| crystal | system | functional | remark | transition level below conduction band (+1/-1) [eV] |
|---|---|---|---|---|
| substitutional Cl on the O site in amorphous Ga-Zn-O (Ga:Zn = 1:2) | oxygen position formerly bound to one gallium (1.92 Å) and three zinc atoms (1.96, 1.99, 2.09 Å) | r²SCAN | a learned potential made the glass; not checked against measurements; one site in one model; includes a lasting rearrangement of the glass; in a larger cell the conduction band may take its electrons | -0.70 |